Computed values

According to HSEsol, ordered AgAlSe0.5S1.5 [C2] (remark: doubtful) has a hole effective mass mh* harmonically averaged over directions of 0.667 m₀.
According to PBEsol, Ca2RuSbO6 [C2/m] (at the lattice parameters of Ca2RuBiO6) has a net spin moment of 0.10 μB per atom.